Relaxed structures from a DFT study of an O vacancy near the interface of amorphous Al2O3 on amorphous SiO2

They can include metastable forms and reference structures, such as a clean host or a free molecule. Learned potentials proposed many of the starting structures, and made any amorphous part.

A reaction's end (Al52FHO147Si35), relaxed in HSE06:
236
Lattice="11 0 0 0 11 0 0 0 24.3453" pbc="T T T"
Al 5.351 0.998 0.136
Al 2.368 8.411 0.07
Al 2.486 2.898 0.159
O 2.859 6.334 0.225
Si 7.104 7.41 0.27
O 1.028 1.944 0.378
Si 8.87 5.144 0.428
O 4.169 8.713 0.372
O 4.067 2.154 0.514
Al 5.968 4.818 0.598
O 2.353 10.288 0.615
Al 0.848 0.209 0.776
Al 10.498 2.795 0.863
O 7.619 4.348 1.147
O 9.441 1.51 1.204
O 6.042 6.539 1.192
Al 9.825 7.754 1.254
O 8.068 8.298 1.27
O 9.538 6.026 1.649
Al 3.811 10.019 1.622
O 5.125 0.189 1.741
O 1.849 7.989 1.714
O 2.621 3.675 1.783
Al 2.369 6.31 1.956
O 5.415 4.095 2.083
Al 4.155 2.932 2.193
O 10.903 3.531 2.409
O 0.603 10.843 2.523
Al 8.496 1.251 2.588
O 10.504 8.514 2.621
O 7.478 10.824 2.796
Al 5.415 6.763 2.936
Al 7.393 9.082 2.856
Al 1.243 9.174 2.898
Al 7.114 4.099 3.004
Al 10.304 5.131 2.998
O 1.174 5.517 2.956
O 5.79 8.445 2.976
O 7.071 2.259 3.099
Al 1.499 3.666 3.21
O 3.67 6.421 3.199
O 3.056 9.858 3.194
Al 5.913 0.851 3.271
O 4.403 1.974 3.639
O 8.741 4.378 3.684
Al 0.308 0.851 3.941
O 1.641 1.976 3.903
O 6.351 5.594 3.927
O 9.59 1.336 3.984
O 8.378 8.373 4.101
O 10.154 6.249 4.331
O 2.747 4.048 4.442
Al 10.184 7.975 4.352
O 0.969 8.523 4.533
Al 3.856 10.258 4.701
O 5.537 10.816 4.688
Al 3.016 5.732 4.795
Al 3.141 2.313 4.992
Al 9.12 5.168 5.35
Al 9.411 2.345 5.428
O 10.864 3.306 5.401
O 0.236 10.864 5.468
O 2.978 0.507 5.602
O 3.55 8.778 5.633
O 4.401 5.682 5.816
Al 6.212 5.916 5.758
Al 7.877 8.188 5.809
O 7.988 6.364 6.006
Al 1.865 8.299 5.99
O 8.372 3.621 6.053
O 1.993 6.562 6.146
O 7.967 10.009 6.122
Al 6.498 0 6.233
O 6.094 7.701 6.168
O 9.825 8.32 6.2
Al 9.683 10.396 6.47
Al 1.586 0.119 6.595
O 6.567 1.637 6.608
O 9.498 1.202 6.747
O 3.529 2.93 6.678
O 10.292 5.463 6.727
Al 4.718 8.488 6.907
Al 10.99 3.915 7.011
O 6.094 4.561 6.999
Al 7.108 3.143 7.144
Al 4.338 4.519 7.256
O 5.591 9.961 7.261
O 1.681 9.487 7.366
Al 9.823 6.891 7.631
O 1.271 1.431 7.7
O 1.559 4.209 7.665
Al 1.851 5.915 7.882
Al 2.522 2.781 8.235
O 10.113 10.465 8.214
Al 10.515 1.295 8.335
O 10.134 3.085 8.343
O 3.568 5.852 8.321
O 0.467 6.949 8.467
O 3.985 8.725 8.537
O 8.796 8.101 8.563
O 8.721 5.676 8.745
O 7.362 3.291 8.935
O 4.258 3.588 8.958
Al 2.42 9.36 9.033
Al 5.705 9.577 9.002
Al 8.993 4.018 9.32
Al 8.946 9.693 9.284
O 7.317 10.336 9.332
Al 7.75 6.977 9.407
O 6.218 7.88 9.605
O 5.052 0.115 9.672
Al 5.837 3.628 9.816
O 1.944 2.712 9.925
O 2.425 10.845 9.967
Al 3.729 5.306 10.106
O 1.773 5.434 10.102
O 10.856 1.037 10.182
Al 0.672 6.843 10.246
O 1.877 8.186 10.337
O 5.603 5.259 10.378
Al 6.666 0.641 10.46
Al 1.596 1.237 10.816
O 8.292 1.253 10.787
O 9.855 4.096 10.835
O 9.52 9.912 10.899
O 5.93 2.393 11.087
O 7.75 6.675 11.122
O 3.995 6.834 11.112
Al 4.036 10.821 11.074
Si 9.636 0.478 11.188
Al 1.51 3.96 11.235
Al 5.853 6.927 11.199
O 10.309 7.16 11.213
Si 2.95 7.965 11.622
O 3.312 4.138 11.67
O 3.728 9.301 11.821
O 5.827 10.899 11.882
O 3.095 0.946 12.065
Si 9.062 6.739 12.147
O 0.97 2.402 12.186
O 7.671 3.928 12.169
Si 9.219 4.436 12.312
O 0.902 5.048 12.511
Si 6.489 2.95 12.571
O 10.071 0.803 12.708
O 2.071 7.402 12.839
O 6.02 7.713 12.765
Si 3.745 3.994 13.249
Si 10.778 2.14 13.294
O 5.355 3.879 13.267
O 8.613 7.813 13.286
Si 6.157 0.178 13.437
O 9.858 3.443 13.421
O 6.874 1.652 13.469
Si 1.666 5.982 13.547
Si 3.307 1.054 13.694
Si 7.115 8.294 13.778
O 3.225 2.639 13.994
O 3.054 5.243 14.032
O 7.039 9.943 13.954
O 4.711 0.385 14.146
O 2.166 0.216 14.455
O 0.647 6.351 14.741
O 0.183 1.801 14.813
F 7.831 4.844 14.822
H 8.634 4.981 15.29
O 6.933 7.763 15.289
Si 1.07 0.68 15.551
O 0.228 10.435 16.098
Si 10.994 6.558 16.184
O 9.758 5.504 16.44
O 10.386 8.038 16.39
O 1.829 1.346 16.786
Si 6.819 7.89 16.876
Si 10.69 9.399 17.21
O 1.122 6.286 17.282
O 5.384 7.299 17.312
O 7.045 9.471 17.301
O 8.136 1.24 17.575
O 7.801 6.812 17.589
O 1.671 3.758 17.679
Si 8.819 5.592 17.797
O 3.168 8.306 17.933
O 8.194 4.079 17.971
O 9.42 10.013 17.971
Si 7.946 10.638 18.041
Si 1.859 2.229 18.109
Si 1.84 5.245 18.265
O 3.396 5.683 18.288
Si 4.185 7.108 18.332
O 0.706 9.061 18.405
Si 8.002 2.565 18.572
O 3.291 2.026 18.833
O 9.759 6.123 19
Si 2.186 9.017 18.989
O 0.746 1.697 19.181
O 6.521 2.335 19.218
O 2.651 10.519 19.234
O 7.294 10.818 19.523
O 1.093 5.252 19.71
O 9.055 2.447 19.818
Si 3.331 0.805 19.897
O 4.662 7.26 19.885
Si 6.337 0.99 20.128
O 4.838 0.441 20.198
Si 10.659 5.751 20.299
O 2.295 8.148 20.356
Si 0.799 1.41 20.792
O 9.686 4.709 21.047
Si 3.607 7.534 21.092
O 2.383 1.232 21.164
Si 9.58 3.136 21.201
O 10.956 0.143 21.297
O 10.981 6.813 21.432
O 0.092 2.651 21.534
O 6.631 1.355 21.641
O 3.317 6.205 21.948
O 4.27 8.63 22.072
O 9.938 8.983 22.102
O 8.589 2.804 22.423
Si 10.1 10.518 22.538
Si 0.002 7.879 22.632
O 8.655 0.203 22.727
Si 7.712 1.501 22.811
O 1.514 8.348 22.943
O 2.476 4.062 23.271
Si 3.401 5.365 23.325
Si 5.033 9.148 23.364
O 5.116 10.718 23.377
O 6.442 8.358 23.529
O 4.937 4.921 23.609
O 7.982 6.229 23.898
O 10.826 10.52 23.959
O 10.458 7.396 24.07
O 6.874 1.727 24.167
O 9.969 4.154 24.238

A reaction's end (Al52FHO147Si35), relaxed in HSE06:
236
Lattice="11 0 0 0 11 0 0 0 24.3453" pbc="T T T"
Al 2.384 8.4 0.048
Al 5.36 0.99 0.128
Al 2.506 2.901 0.146
O 2.884 6.328 0.206
Si 7.125 7.404 0.265
O 1.051 1.944 0.374
Si 8.89 5.137 0.425
O 4.185 8.7 0.352
O 4.082 2.151 0.512
Al 5.995 4.81 0.599
O 2.373 10.279 0.602
Al 0.873 0.206 0.757
Al 10.517 2.792 0.854
O 9.455 1.51 1.192
O 7.641 4.338 1.151
O 6.065 6.532 1.192
Al 9.848 7.744 1.236
O 8.092 8.292 1.262
O 9.552 6.021 1.649
Al 3.829 10.004 1.608
O 5.135 0.183 1.738
O 1.868 7.984 1.698
O 2.639 3.682 1.774
Al 2.389 6.304 1.939
O 5.434 4.093 2.086
Al 4.171 2.931 2.186
O 10.92 3.529 2.404
O 0.621 10.848 2.506
Al 8.503 1.249 2.568
O 10.519 8.509 2.605
Al 7.408 9.079 2.839
O 7.487 10.822 2.786
O 1.191 5.521 2.948
Al 5.435 6.762 2.931
Al 1.255 9.174 2.879
Al 7.124 4.095 3.006
Al 10.319 5.127 2.999
O 5.803 8.447 2.959
O 7.082 2.254 3.099
Al 1.519 3.675 3.199
O 3.689 6.421 3.189
O 3.068 9.86 3.181
Al 5.923 0.846 3.265
O 4.411 1.974 3.637
O 8.752 4.368 3.687
Al 0.317 0.862 3.915
O 1.645 1.992 3.911
O 6.36 5.593 3.938
O 9.598 1.342 3.963
O 8.386 8.373 4.09
O 10.163 6.247 4.332
Al 10.192 7.975 4.338
O 2.769 4.056 4.435
O 0.974 8.537 4.52
Al 3.858 10.277 4.687
O 5.542 10.823 4.692
Al 3.036 5.74 4.783
Al 3.151 2.328 4.996
Al 9.12 5.171 5.346
Al 9.394 2.376 5.387
O 10.84 3.348 5.386
O 0.246 10.88 5.444
O 2.988 0.524 5.601
O 3.562 8.797 5.624
O 4.402 5.701 5.836
Al 6.217 5.925 5.771
Al 7.884 8.201 5.801
O 8.347 3.632 6.049
O 7.996 6.375 6.014
Al 1.875 8.316 5.971
O 1.994 6.576 6.113
O 6.101 7.719 6.149
O 7.967 10.03 6.1
Al 6.496 0.015 6.241
O 9.821 8.334 6.18
Al 9.685 10.426 6.408
Al 1.587 0.139 6.581
O 6.545 1.65 6.625
O 9.493 1.23 6.707
O 3.514 2.952 6.695
O 10.26 5.464 6.746
Al 4.737 8.515 6.891
Al 10.962 3.918 7.011
O 6.088 4.578 7.025
Al 7.098 3.153 7.159
Al 4.329 4.538 7.28
O 1.705 9.509 7.348
O 5.616 9.971 7.289
Al 9.777 6.901 7.617
O 1.253 1.449 7.685
O 1.528 4.227 7.664
Al 1.818 5.937 7.83
O 10.107 10.475 8.146
Al 2.49 2.806 8.243
Al 10.495 1.302 8.304
O 10.109 3.091 8.347
O 3.513 5.853 8.343
O 0.451 6.977 8.415
O 8.718 8.102 8.515
O 4.016 8.709 8.532
O 8.718 5.7 8.817
O 7.357 3.296 8.958
O 4.251 3.615 8.982
Al 2.451 9.383 9.005
Al 5.716 9.557 9.034
Al 8.917 9.706 9.173
Al 8.98 4.034 9.328
O 7.314 10.38 9.339
Al 7.82 6.998 9.569
O 6.267 7.9 9.74
O 5.046 0.043 9.762
Al 5.83 3.648 9.843
O 1.883 2.731 9.923
O 2.414 10.861 9.953
O 10.797 1.014 10.146
Al 3.687 5.319 10.13
O 1.686 5.461 10.168
Al 0.648 6.909 10.192
O 1.882 8.215 10.274
O 5.606 5.282 10.432
Al 6.641 0.597 10.565
Al 1.545 1.238 10.791
O 9.547 9.819 10.772
O 9.792 4.094 10.866
O 8.272 1.145 10.993
O 10.223 7.335 11.012
O 5.898 2.367 11.086
O 3.962 6.857 11.114
Al 3.982 10.815 11.134
Si 9.652 0.357 11.191
Al 1.443 3.966 11.266
O 7.843 6.752 11.333
Al 5.821 6.942 11.288
O 3.273 4.154 11.635
Si 2.888 7.97 11.608
O 3.624 9.314 11.894
O 3.033 0.997 12.047
O 5.743 10.924 12.007
Si 9.092 7.546 12.138
O 0.887 2.352 12.171
O 7.531 3.98 12.163
Si 9.13 4.191 12.339
Si 6.404 2.941 12.576
O 0.867 4.936 12.643
O 10.266 0.491 12.679
O 1.905 7.371 12.721
O 5.86 7.714 12.865
O 8.244 8.723 12.874
H 9.294 5.409 13.065
Si 3.671 4.051 13.225
Si 10.745 1.924 13.282
O 9.58 2.997 13.303
O 5.264 3.83 13.293
O 6.826 1.698 13.524
F 9.9 7.154 13.453
Si 5.976 0.305 13.563
Si 1.643 5.984 13.561
Si 3.139 1.184 13.676
Si 6.904 8.507 13.791
O 2.988 2.766 13.954
O 3.123 5.377 13.955
O 4.555 0.668 14.213
O 6.582 10.034 14.297
O 2.055 0.251 14.407
O 0.076 1.735 14.843
O 0.857 6.348 14.891
O 7.115 7.731 15.204
Si 1.015 0.656 15.581
O 0.236 10.39 16.151
Si 0.057 6.52 16.252
O 9.877 5.421 16.445
O 10.399 7.989 16.43
O 1.812 1.36 16.769
Si 6.912 7.814 16.806
O 5.446 7.257 17.225
Si 10.716 9.336 17.257
O 7.131 9.382 17.285
O 1.151 6.325 17.41
O 7.845 6.693 17.505
O 8.191 1.156 17.584
O 1.726 3.767 17.691
Si 8.886 5.49 17.734
O 8.235 3.985 17.906
O 3.263 8.309 17.911
Si 1.878 2.229 18.104
O 9.468 9.946 18.058
Si 7.988 10.559 18.057
Si 1.891 5.242 18.316
O 3.453 5.679 18.307
Si 4.269 7.094 18.29
O 0.764 8.999 18.419
Si 8.045 2.498 18.555
O 3.313 1.993 18.813
O 9.763 6.018 18.997
Si 2.253 8.977 18.971
O 0.765 1.697 19.177
O 6.557 2.274 19.191
O 2.671 10.492 19.227
O 7.291 10.749 19.519
O 9.078 2.424 19.825
O 1.135 5.197 19.759
O 4.766 7.253 19.844
Si 3.349 0.779 19.885
Si 6.358 0.943 20.115
O 4.852 0.416 20.197
Si 10.682 5.708 20.296
O 2.379 8.095 20.326
Si 0.816 1.382 20.782
O 9.727 4.683 21.092
Si 3.703 7.503 21.051
O 2.401 1.208 21.151
Si 9.6 3.109 21.21
O 10.976 0.106 21.277
O 10.989 6.816 21.395
O 6.657 1.322 21.625
O 0.104 2.604 21.551
O 3.402 6.186 21.924
O 4.328 8.613 22.043
O 9.94 8.963 22.112
O 8.599 2.786 22.429
Si 10.119 10.5 22.526
Si 0.016 7.858 22.612
O 8.677 0.187 22.724
Si 7.727 1.48 22.803
O 1.527 8.335 22.924
O 2.503 4.06 23.255
Si 3.439 5.357 23.308
Si 5.057 9.14 23.349
O 5.12 10.71 23.371
O 6.468 8.36 23.531
O 4.966 4.9 23.613
O 7.996 6.217 23.897
O 10.849 10.514 23.947
O 10.484 7.363 24.056
O 6.887 1.706 24.16
O 9.99 4.151 24.234
